First-principles data

HISS run on interstitial O near the interface of amorphous HfO2 on amorphous InGaZn4O7, 1.9 Å into the amorphous HfO2 from interface 1, bonded to 2 Hf + 1 O at charge +2, bonded to 4 Hf at charge -2 (remark: one site in one model; the same calculation in HSE06 missed its lab check) finished: E(+1/0) − EV, with EV of amorphous InGaZn4O7 = 1.66 eV, E(0/-2) − EV, with EV of amorphous InGaZn4O7 = 2.30 eV
TASK run on an O vacancy with added N near the interface of amorphous Al2O3 on amorphous InGaZn4O7, 1.9 Å into the amorphous Al2O3 from interface 1 (remark: one site in one model; a metastable level in HSE06; includes a wider rearrangement of the stack; its depth differs with its charge; the same calculation in HSE06 missed its lab check) finished: E(+3/+2) − EV, with EV of amorphous InGaZn4O7 = 1.02 eV, E(+2/+1) − EV, with EV of amorphous InGaZn4O7 = 0.62 eV